* Zn-Ti co-doped h-BN-like AlN (16.7% Zn, 16.7% Ti of cation sites), constrained to be planar, epitaxial constraint: wurtzite-phase (0001), biaxial strain +1%, single quasirandom configuration, Al32Zn8Ti8N48: HSE06 on r2SCAN+rVV10 geometries (remark: not checked against measurements) energy relative to the wurtzite film 265.5 meV per formula unit
* Mg-Hf co-doped h-BN-like AlN (16.7% Mg, 16.7% Hf of cation sites), constrained to be planar, epitaxial constraint: wurtzite-phase (0001), biaxial strain -2%, single quasirandom configuration, Al32Mg8Hf8N48: PBEsol (remark: not checked against measurements) energy relative to the wurtzite film 365.9 meV per formula unit